Crystal	Method	Remark	Decadic logarithm of the forward rate coefficient in s⁻¹ at 200 °C	Decadic logarithm of the forward rate coefficient in s⁻¹ at 300 °C	Decadic logarithm of the forward rate coefficient in s⁻¹ at 400 °C	log₁₀(k_−1/s⁻¹), reverse step, per site with θ = 1 for each reacting adsorbate, T = 300 °C
CHCHCHCCHCH* → CHCHCHC* + C2H2* on Ru(10-11)	harmonic transition-state theory on rev-vdW-DF2	this method missed its lab check on barriers	4.8	6.2	7.3	0.1